Calculated properties

[scalar-relativistic CCSD(T)] Sn + Os system (two neutral atoms in free space), most stable electronic state found, E = 0 for the dissociated atoms (remark: not checked against measurements; lacks spin-orbit coupling, which matters here): pair potential V(r) at r = 1.8 Å = 6.913 eV, pair potential V(r) at r = 2 Å = 0.241 eV, pair potential V(r) at r = 2.2 Å = -2.259 eV
[B2GP-PLYP-D3(BJ)//ωB97X-D3(BJ)] gas-phase dissociative electron attachment e⁻ + i-Si4H10 → SiH(SiH3)2 + SiH3⁻ (remark: not checked against measurements): thermochemical threshold at 0 K = 1.87 eV
[PBEsol on HSE06 geometries] baddeleyite-type HfO2, C interstitial defect, +3 charge state, S = 1/2, symmetry close to C1 (remark: this charge is never the stable one): summed spin population Σρ(C) = 0.54 electrons, summed spin population Σρ(Hf) = 0.06 electrons, summed spin population Σρ(O) = 0.40 electrons
[ωB97M-V//r2SCAN+rVV10] AlMe2Cl adsorbed on GaN(10-10), with one F on each top Ga and one H on each top N, associative (non-dissociative) adsorption at 1.01 nm⁻² (remark: not checked against measurements; at best metastable, as a reacted form is lower in r2SCAN+rVV10): energy of adsorption from one-half of an isolated [(CH3)2AlCl]2 molecule = -0.73 eV
[scalar-relativistic CCSD(T)] Ti + Zn system (two neutral atoms in free space), most stable electronic state found, E = 0 for the dissociated atoms (remark: not checked against measurements): pair potential V(r) at r = 0.5 Å = 1151.4 eV, pair potential V(r) at r = 0.6 Å = 605.4 eV, pair potential V(r) at r = 0.7 Å = 346.3 eV, pair potential V(r) at r = 0.8 Å = 212.1 eV, pair potential V(r) at r = 0.9 Å = 135.0 eV, pair potential V(r) at r = 1 Å = 87.14 eV
[RPBE] Zr4Al3 [P6/mmm], migration of a lattice Zr atom into a neighboring V_Zr site, 2.58 Å hop from the Zr 2e site to a symmetry-equivalent site, Δr = (0, 0, 0.48) in fractional coordinates (remark: not checked against measurements; not relaxed in its magnetic state): migration barrier = 0.14 eV
[HISS] Ga DB backed by three N atoms near the interface of SiO2 with the polar faces of Al0.25Ga0.75N, 0.6 Å into the Al0.25Ga0.75N from interface 1, the metal face, (0001), of Al0.25Ga0.75N against SiO2, total charge 0, reaction: Ga• + HCl → Ga-Cl + H (remark: one path at one site in one model; the released atom ends up bonded, not free; an end point may not be fully relaxed; may include a change elsewhere in the stack; more than one step, with one saddle converged; not checked against measurements): activation energy for the reverse reaction, E_a,r = 1.06 eV
[r2SCAN+rVV10//rev-vdW-DF2] H/RhSi(011) with Si termination (MnP-type, b < a < c setting), 1.58 nm² surface supercell (remark: not checked against measurements; at best metastable in rev-vdW-DF2): mean formation energy per adsorbate at 20.2 per nm², against H2(g) = -0.15 eV
[ωB97X-D3(BJ)] gaseous IrF3(OH)⁺, singlet, cation of: trifluoro(hydroxo)iridium (remark: a ground state's spin is unsure): zero point energy (ZPE) = 0.590 eV, minimum harmonic frequency ω_min = 126 cm-1, ω_max (harmonic) = 3543 cm-1
[r2SCAN+rVV10//rev-vdW-DF2] surface step CCCCC(ads) → CCCC(ads) + C(ads) on C54-phase TiSi2(111) with Si termination (remark: not checked against measurements; the surface itself rearranges): energy of reaction with all species adsorbed separately = 0.53 eV
[r2SCAN+rVV10//rev-vdW-DF2] SiF2I2 on Si-terminated Mo5Si3(110) (remark: the same calculation in rev-vdW-DF2 missed its lab check): adsorption energy (negative values indicate binding) = -0.59 eV, reaction energy of formation from gaseous HF, SiH4, HI and H2 = -4.58 eV
[DFT-r2SCAN] crystalline InGaZnO4 (R3m) at a substitutional Ge doping level of 1.4×10²¹/cm³ (Zn-site fraction 11.1%), non-SOC calculation, crystal with distinct Ga and Zn layers, ordered array of charge-neutral dopants, undoped lattice constants from r2SCAN (remark: the same calculation in HSE06 missed its lab check): shift of the absorption onset to higher energy on filling the rigid bands of the undoped host with as many electrons = 1.882 eV, optical effective mass of the undoped host in the rigid-band approximation at the same electron concentration = 0.639 m_e, ħω_p (unscreened, undoped host in the RBA, equal electron density) = 2.42 eV